{"compound": "Rb6AuH3Cl2", "space_group": "C2/m", "method": "r2SCAN+rVV10", "electron mass (along b) [m_e]": 0.27, "electron mass (along c) [m_e]": 0.99}
{"compound": "Na2SrMgBi2", "space_group": "Pmc21, No. 26", "method": "r2SCAN+rVV10", "mean electron effective mass [electron masses]": 0.07}